{"formula": "T-phase (P42/nmc) Hf₀.₅Zr₀.₅O₂ (100) film with 8 layers of metal ions and vacuum on both sides", "case": "indexed on a 3.6 × 3.6 × 5.2 Å cell, Hf and Zr in alternate planes, with 1 HF taken up on each face per 37 Å² cell", "xc": "r²SCAN+rVV10", "remark": "not checked against measurements; it may have no barrier to the lower form; only metastable", "change from the bulk in the spacing between cation layers 1 and 2 (counted from the surface, mean of both faces) [%]": -18.6, "change from the bulk in the spacing between cation layers 2 and 3 (counted from the surface, mean of both faces) [%]": 13.7, "change from the bulk in the spacing between cation layers 3 and 4 (counted from the surface, mean of both faces) [%]": -7.9, "change from the bulk in the spacing between cation layers 4 and 5 (counted from the surface, mean of both faces) [%]": 7.4}
{"formula": "free-standing ZnO (100) thin film of 6 cation layers (body-centred tetragonal, P42/mnm)", "case": "indexed on a 5.5 × 5.5 × 3.3 Å cell, 2×1 cell, with 2 HF taken up on each face per 36 Å² cell", "xc": "r²SCAN+rVV10", "remark": "not checked against measurements", "change from the bulk in the spacing between cation layers 1 and 2 (counted from the surface, mean of both faces) [%]": 1.4, "change from the bulk in the spacing between cation layers 2 and 3 (counted from the surface, mean of both faces) [%]": 0.1, "change from the bulk in the spacing between cation layers 3 and 4 (counted from the surface, mean of both faces) [%]": 0.0}
{"formula": "a free-standing (210) film of 4 cation layers cut from brookite (Pbca) TiO2", "case": "indexed on a 9.2 × 5.4 × 5.1 Å cell, with 7 H2O taken up on each face per 73 Å² cell", "xc": "r²SCAN+rVV10", "remark": "not checked against measurements", "change from the bulk in the spacing between cation layers 1 and 2 (counted from the surface, mean of both faces) [%]": -0.1, "change from the bulk in the spacing between cation layers 2 and 3 (counted from the surface, mean of both faces) [%]": -0.1}